{"formula": "Zr3HfC4", "sg": "P-6m2", "xc": "r2SCAN meta-GGA", "net moment [μB/atom]": 0.00}
{"formula": "PdBa2Ge", "sg": "P21/m", "xc": "r2SCAN meta-GGA", "volume [Å³/atom]": 32.2}
{"formula": "MnMo3Si8", "sg": "C2/m", "case": "H_i", "xc": "r2SCAN meta-GGA", "binding energy of one added H atom [eV]": -1.35, "volume that one added H atom takes up [Å³]": 5.1, "change of the cell's net moment with one H atom added [μB]": 0.20}
{"formula": "GaYLiPN4", "sg": "I-4", "xc": "PBEsol, at the ground state's structure", "estimated depth of Ce³⁺'s 5d level below the conduction band [eV]": 0.67}
{"formula": "Ga8Ru3Ba2", "sg": "Cmmm", "xc": "r2SCAN meta-GGA", "energy of formation [eV/atom]": -0.40}
{"formula": "Sn4Zr3HfO12", "sg": "Pc", "xc": "r2SCAN meta-GGA", "net moment [μB/atom]": 0.00}
{"formula": "Pa3LaN4(110) slab", "sg": "Cmmm", "xc": "r2SCAN meta-GGA", "surface energy [J/m2]": 1.56}
{"formula": "Rh2W", "sg": "Immm", "xc": "r2SCAN meta-GGA", "volume [Å³/atom]": 14.3}
{"formula": "CdPdSb(110) slab", "sg": "F-43m", "xc": "r2SCAN meta-GGA", "work function [eV]": 4.61}
{"formula": "Y4InBi3As", "sg": "P4/nmm", "case": "(001) surface, slab: large", "xc": "BEEF-vdW, on RPBE's structures", "adsorption energy of H by BEEF-vdW [eV]": 0.72, "adsorption energy of CO by BEEF-vdW [eV]": -0.63, "adsorption energy of H less that of CO by BEEF-vdW [eV]": 1.35}
{"formula": "CsSi3BP4", "sg": "C2/m", "case": "(001) surface", "xc": "r²SCAN+rVV10", "semilocal electron affinity [eV]": -0.01, "semilocal ionisation energy [eV]": 1.56}
{"formula": "AgGaTeSe", "sg": "I212121", "xc": "r²SCAN+rVV10", "volume [Å³/atom]": 27.2}